First-principles data

* Zr3PtRhPdAlIn2 (Pm): MACE-MPA-0 (machine-learned potential) (remark: doubtful: the cell and its end members may not have kept one structure) energy of mixing from Zr3Rh2PdAlIn2 and Zr3Pt2PdAlIn2 in the Amm2 structure -2.493 meV/atom